Calculated properties

We ran PBEsol on ordered In<sub>0.5</sub>Ga<sub>0.5</sub>As<sub>0.5</sub>Sb<sub>0.5</sub> [R3m, No. 160] (+1% uniaxial strain along [0001]) and found that its cell parameter a is 4.297 Å, its c lattice constant is 21.56 Å, its ρ<sub>calc</sub> is 5.509 g/cm³, its nearest-neighbor distance averaged over all atoms is 2.615 Å, its minimum first-shell coordination distance d<sub>min</sub> of In is 2.640 Å and its largest In–ligand distance in the first coordination shell is 2.746 Å.
When Cu<sub>2</sub>CdSiSe<sub>4</sub> [I-4, No. 82] (+2.4% biaxial strain in the (001) plane) is calculated with RPBE, the directionally averaged hole effective mass (harmonic mean) is 0.297 m_0.